Computed values

O solute atom in the Σ7 (321)/[1̄11] symmetric tilt GB in face-centred cubic Cu, 1 solute atom per 0.96 nm² | DFT-r2SCAN (remark: not checked against measurements) | free-surface segregation energy from an interstitial site in bulk Cu (negative if bound) (solute at its most stable site on either fracture surface): -2.06 eV
interfacial H in the Cu(111)/Ta-TaN(0001) coincidence interface (Ta-terminated TaN, WC structure type), 1 solute per 0.66 nm², 4:3 surface unit cell match, twist angle 30°, TaN strain -0.6% and -0.6% | DFT-r2SCAN (remark: not checked against measurements; an idealized interface, with no sites tried inside the TaN; the host has moments that may be an artifact; the conductor would break within itself first) | free-surface segregation energy from an interstitial site in bulk Cu (negative if bound) (solute on the TaN fracture surface): -1.88 eV